Computed values

OH-terminated amorphous SiO2 (4.1 OH nm⁻²), O atom (in C3H7AlO; bonded to C and Al; accepting an H bond from O) of the adsorbed product of the step O-H* + O-AlMe(OiPr)* → (O)2Al(OiPr)* + CH4 (earlier: AlMe2(OiPr) monomer binds at O-H and loses Me as CH4), at a coverage of 0.69/nm² | HSE06 ΔSCF on r2SCAN+rVV10 geometries (remark: its lab check passed, but had no case like this; one small patch, and a learned potential made the glass; the surface is metastable, as it has a lower form; the product may have lower forms) | binding energy Eb of the oxygen 1s level with respect to the vacuum level of the surface without adsorbates (calibrated to one measured line): 537.48 eV | O 1s relative binding energy (substrate line set to zero): -0.69 eV
OH-terminated amorphous Al2O3 (7.2 OH nm⁻²), surface O atom (bonded to 3 Al; accepting an H bond from O; 2.9 Å below the adsorbate-free surface's top heavy atom) beside intact adsorbed GaMe3, at a coverage of 0.90/nm² | PBEsol ΔSCF on r2SCAN+rVV10 geometries (remark: its lab check passed, but had no case like this; one small patch, and a learned potential made the glass; the surface is metastable, as it has a lower form; a bond of the surface opens) | binding energy Eb of the oxygen 1s level with respect to the vacuum level of the surface without adsorbates (calibrated to one measured line): 536.00 eV | O 1s relative binding energy (substrate line set to zero): -0.04 eV
hydroxylated monoclinic HfO2(-111), with 2.3 terminal OH and 2.3 bridging OH per nm², surface O atom (bonded to 3 Hf, and to Si of the adsorbate; 1.2 Å below the adsorbate-free surface's top heavy atom) beside intact adsorbed SiH4, coverage 0.76 per nm² | r2SCAN ΔSCF on r2SCAN+rVV10 geometries (remark: its lab check passed, but had no case like this) | binding energy Eb of the oxygen 1s level with respect to the vacuum level of the surface without adsorbates (calibrated to one measured line): 536.14 eV | O 1s relative binding energy (substrate line set to zero): 0.94 eV | initial-state O 1s chemical shift referenced to the substrate signal: 0.55 eV | final-state contribution to the O 1s core-level shift relative to the substrate peak: 0.39 eV
clean Ru(0001), O atom (in Cl3MoO; bonded to Mo, and to Ru of the surface) of the adsorbed product of the step MoOCl4 → MoOCl3* + Cl*, at a coverage of 0.99/nm² | r2SCAN ΔSCF on r2SCAN+rVV10 geometries (remark: its lab check passed, but had no case like this; the product may have lower forms) | O 1s binding energy (referenced to the Fermi level, calibrated to one measured line): 529.90 eV
bare non-crystalline InGaZnO4, surface O atom (bonded to 2 Ga, and to In of the adsorbate; 0.4 Å below the adsorbate-free surface's top heavy atom) beside intact adsorbed InEt3, at a coverage of 0.86/nm² | PBEsol ΔSCF on r2SCAN+rVV10 geometries (remark: its lab check passed, but had no case like this; one small patch, and a learned potential made the glass; at best metastable, as a reacted form is lower) | binding energy Eb of the oxygen 1s level with respect to the vacuum level of the surface without adsorbates (calibrated to one measured line): 536.54 eV | O 1s relative binding energy (substrate line set to zero): 0.46 eV
a-Si3N4 with 4.3 NH2/nm² and 4.3 NH/nm², O atom (bonded to C, and to Si of the surface) of intact adsorbed butanal, at a coverage of 0.86/nm² | PBEsol ΔSCF on r2SCAN+rVV10 geometries (remark: its lab check passed, but had no case like this; one small patch, and a learned potential made the glass; the surface is metastable, as it has a lower form; at best metastable, as a reacted form is lower) | binding energy Eb of the oxygen 1s level with respect to the vacuum level of the surface without adsorbates (calibrated to one measured line): 535.21 eV